Computed values

- SmZr2N3 (space group P-3m1): r2SCAN energy of formation -1.89 eV/atom
- YAl3 (space group P63/mmc): r2SCAN volume 19.3 Å³/atom